compound & space group & theory & magnetization M [μB/atom] \\
\hline
tetragonal Fe$_{2}$NiRh & I4/mmm & DFT-r2SCAN & 1.97 \\
triclinic Ca$_{2}$Fe$_{22}$O$_{33}$ & P1 & r2SCAN+U & 0.49 \\
cubic Fr$_{2}$ReI$_{6}$ & Fm-3m & r2SCAN+rVV10 & 0.00 \\
monoclinic CsMn(PO$_{4}$)$_{2}$ & C2/m & r2SCAN+U & 0.00 \\
monoclinic Li$_{4}$FeSiO$_{6}$ & C2 & r2SCAN+U & 0.00 \\
monoclinic La$_{2}$MgCo & C2/m & DFT-r2SCAN & 0.00 \\
monoclinic Al$_{2}$VBr$_{8}$ & C2/c & r2SCAN+U+rVV10 & 0.00 \\
orthorhombic BaNpO$_{3}$ & Pnma & r2SCAN+U & 0.00 \\